Simulation summary

With HSE06 with spin-orbit coupling, we obtain for CaHgZn₂Te₄ (I4̄2m) a calculated band gap of 1.57 eV.

Calculations on La₁₂Ni₆Pb (Im3̄) with DFT (r2SCAN) yield a calculated band gap of 0.00 eV.